When a bismuth fluoride(100) slab in Cmcm, #63 (9.5 Å film) is calculated with r2SCAN, the EA is 2.09 eV.

When a CoNiCu<sub>2</sub>(11-20) slab in R3m, #160 (7.4 Å film) is calculated with LDA, the density of states N(E) averaged over approximately E<sub>F</sub> ± 0.2 eV is 0.988 states/eV per atom, the spin polarization near the Fermi level is -63.52 % and the highest spin moment of any atom is 1.796 μ_B.

We ran TASK on a neutral Ba vacancy (next to 2 Ag and 1 Au) in Ba8AuAg3 in R-3m (24-atom cell) and found that its density of states N(E) averaged over approximately E<sub>F</sub> ± 0.4 eV is 0.895 states/eV per atom.

We ran rev-vdW-DF2 on A15 V<sub>3</sub>Pd and found that its density of states N(E) averaged over approximately E<sub>F</sub> ± 0.4 eV is 1.388 states/eV per atom.

When Ta<sub>3</sub>NbMo<sub>2</sub> in P4/mmm, #123 is calculated with vdW-DF-cx, the density of states N(E) averaged over approximately E<sub>F</sub> ± 0.2 eV is 0.946 states/eV per atom.

When Na2ReI6 in P-31m is calculated with r2SCAN+rVV10 (remark: not the ground state; doubtful), the m<sub>e</sub>* is 1.23 mₑ.

When a BaPdAs(11-20) slab in P-6m2, #187 (10.8 Å film) is calculated with rev-vdW-DF2, the WF is 3.47 eV.

When YCu<sub>2</sub>Zn in Pnma, #62 is calculated with PBEsol (remark: without LO-TO splitting), the highest optical phonon frequency at Γ is 219 cm⁻¹.

When a cobalt-for-copper substitution (CoCu) (site 1 of 2) in La<sub>3</sub>Cu<sub>2</sub>BiO<sub>8</sub> in P4mm, #99 (1 in 4) is calculated with r2SCAN (remark: doubtful), the spin polarization near the Fermi level is -32.42 % and the net spin magnetisation per cell is 2.906 μ_B.

When Ga substituting for Al (next to 6 Al, 3 Cu and 3 W) in WMoCu2Al8 in P312 (1 in 24) is calculated with PET-OMat-S (machine-learned potential), the substitution energy E<sub>sub</sub> is 0.23 eV.

We ran SOGGA on the (010) surface of Ba2AuSe in Pmmn (13.1 Å film) and found that its density of states N(E) averaged over approximately E<sub>F</sub> ± 0.2 eV is 0.674 states/eV per atom.

When Y<sub>2</sub>Pt<sub>3</sub>PdCd<sub>2</sub> in Cm, #8 is calculated with r2SCAN, the cell volume per atom is 20.0 Å³ per atom.